DFT results

Compound & System & Method & Remark & Result \\
\hline
H-covered Si(111) with one adatom bound to each topmost Si & etch step (*Si)3Si• + HCl(g) → (*Si)3SiCl + H(g) (the dangling bond taking Cl from HCl), 1.15 nm² cell & HSE06-D3(BJ)//r2SCAN+rVV10 with a CCSD(T) cluster correction & not checked against measurements & adsorption energy E$_{ads}$ before reaction (negative = exothermic) -0.11 eV; relative energy of the separated products (separated reactants = 0) 0.29 eV; adsorbed product complex energy with respect to the isolated reactants 0.30 eV; E$_{des}$ of the gaseous product -0.01 eV \\
low-cristobalite SiO$_2$(101) with 4.9 single silanol groups per square nanometre & reaction Hf-O-H* + SiCl4 → Hf-O-SiCl3* + HCl (next cycle's ligand exchange; following O-H* + HfCl4 → O-HfCl3* + HCl and then O-HfCl3* + H2O → O-HfCl2(OH)* + HCl and then O-HfCl2(OH)* + H2O → O-HfCl(OH)2* + HCl and then O-HfCl(OH)2* + H2O → O-Hf(OH)3* + HCl; the grafted Hf is bonded to one O and one OH of the surface), 1.63 nm² cell & ωB97M-V//r2SCAN+rVV10 & not checked against measurements & E$_{ads}$ before reaction (negative = bound) -0.69 eV; reaction energy after desorption of the gaseous product, relative to the separated reactants -0.53 eV; reaction energy at the most stable site found, from separated reactants to separated products -0.77 eV; product-complex energy relative to the separated reactants (products adsorbed, not yet desorbed) -1.01 eV; energy required to desorb the gaseous product 0.48 eV \\